First-principles data

* CsPdCl3 (P63/mmc, #194): r2SCAN+rVV10 E_AFM − EFM at the same geometry -37.9 meV per magnetic atom, change in E_AFM − EFM per 1% volume expansion 2.83 meV per magnetic atom, excess volume ΔV/V of the FM configuration over the antiparallel configuration 1.45 %, ferromagnetic moment size normalised to that in the antiparallel configuration 1.04, relative decrease in the AFM stabilization energy for a 1% volume expansion 7.5 %, energy difference EFM − E_AFM at the same geometry 38 meV per magnetic atom